| Compound | Space group | Case | Method | Remark | Result |
|---|---|---|---|---|---|
| bare, unpassivated (-111) surface of the monoclinic polymorph of ZrO2 | - | surface Zr atom (bonded to 7 O, and to F of the adsorbate; 1.4 Å below the adsorbate-free surface's top heavy atom) beside reacted CF2 (split into CF (on O and Zr) and F (on Zr)), surface coverage 0.75 nm⁻² | r²SCAN ΔSCF on r²SCAN+rVV10 geometries | its lab check passed, but had no case like this; its calibration, in a metal, may not carry over; other products may be lower; less sure for a transition metal in a compound | Zr 3d5/2 core-level binding energy (CLBE, from the surface's pre-adsorption vacuum level, aligned to one measured peak) 186.51 eV |
| single-silanol-terminated (101) surface of α-cristobalite SiO2 with a hydroxyl density of 4.9 nm⁻² | - | etch step (*CH2)2(*O)SiF + H(g) → (*CH2)2SiF• + *OH (H• breaking the Si-O back bond, from the O side; CH2 in place of two of the site's O neighbours), in-plane cell area of 1.63 nm² | HSE06-D3(BJ)//r²SCAN+rVV10 with a ωB97M-V cluster correction | r2SCAN+rVV10 missed its lab check on barriers; a lower path may exist; semilocal DFT tends to lower or remove radicals' barriers | activation energy from the adsorbed state 2.05 eV; TS energy relative to isolated reactants 2.00 eV; backward barrier 0.67 eV |
| monoclinic HfO2 | P21/c | Si on Hf's site next to Sr on Hf's site, charge -2, atom: Si with 4 O at 1.62 to 1.71 Å, part of the defect | r²SCAN ΔSCF | such values missed their lab check; the frozen core may make Si's shifts 10 to 20% too large | Si 2p BE shift referenced to the silicon-on-hafnium defect with charge 0 -0.67 eV; initial-state contribution to the Si 2p core-level shift relative to substitutional Si on the Hf site in charge state 0 -0.73 eV; final-state component of the Si 2p CLS (vs. Si_Hf with q = 0) 0.06 eV |
| amorphous Ga2O3 | - | Ga atom (bonded to 4 O; 2.66 Å from the defect) at an O vacancy (charge +2; the missing O was bonded to 3 Ga; nearest metals Ga at 2.4 Å, Ga at 2.5 Å, Ga at 2.7 Å, Ga at 3.1 Å and Ga at 3.7 Å) | r2SCAN meta-GGA | not checked against measurements; a learned potential made the glass; includes a lasting rearrangement of the glass; without the cell's charged background, about 0.2 eV higher per unit of positive charge; with the core hole its sign may differ | Ga 1s BE shift (initial state only) vs. mean Ga BE of the defect-free film -0.02 eV; initial-state Ga 1s core-level binding energy shift relative to the same atom in the defect-free structure 0.13 eV |
| bare TiN(100) surface | - | N atom (bonded to 2 C and Sn, and to Ti of the surface) of intact adsorbed Sn(NMe2)4, surface coverage 0.86 nm⁻² | r²SCAN+rVV10 | at best metastable, as a reacted form is lower | bond length d(N-C) 1.48 Å; bond length d(N-Sn) 2.12 Å; distance from adsorbate N to the bonded surface Ti atom 2.53 Å; z − z(top heavy atom of the adsorbate-free surface) 2.4 Å |
| amorphous InGaZnO_x (In/Ga/Zn molar ratio 3/1/1) | - | Zn atom (bonded to 4 O at 1.84 to 2.17 Å), defect-free, melt-quenched sample 5 | HSE06 on r²SCAN geometries | such values missed their lab check; a learned potential made the glass | ⁶⁷Zn quadrupolar coupling constant C_Q -33.8 MHz |
| reaction Ru(cymene)(chd)* → Ru(cymene)* + chd* on Ru(0001) precovered with 5.7 NH per nm² | - | 1.59 nm² cell, chd: 1,3-cyclohexadiene, cymene: p-cymene | r²SCAN+rVV10//rev-vdW-DF2 | the same calculation in rev-vdW-DF2 missed its lab check on clean surfaces' barriers; the barrier may be too high, as the path starts above the reactants' lowest state; the clean surface's value is doubtful; it binds differently on the clean surface | ΔETS relative to the clean surface (gas-phase reference for both) 2.20 eV |
| bare RuAl(110) surface | - | ordered monolayer of the sulfonic acid C10H5F17O3S (R-SO3H → RSO3* + ½ H2, R = 1H,1H,2H,2H-perfluorodecyl), molecular coverage 2.66 nm⁻², 1 per periodic cell | r²SCAN+rVV10 on rev-vdW-DF2 geometries | this kind of calculation missed its lab check; r2SCAN+rVV10's magnetism here may be an artefact; such changes were mostly too negative | work function shift relative to the uncoated surface -0.41 eV |